Simulation summary

[HSE06 on r2SCAN geometries] amorphous InGaZnO4 (cooled at 3 K/ps), O atom (bonded to 2 Ga and 2 Zn; 3.20 Å from the defect) at an O vacancy (charge 0; the missing O was bonded to 2 In, 1 Ga and 1 Zn; nearest metals Zn at 1.5 Å, In at 1.9 Å, Ga at 2.1 Å, In at 3.0 Å and Ga at 3.6 Å) (remark: such values missed their lab check; a learned potential made the glass; includes a lasting rearrangement of the glass): nuclear quadrupole coupling constant C_Q of ¹⁷O = 3.26 MHz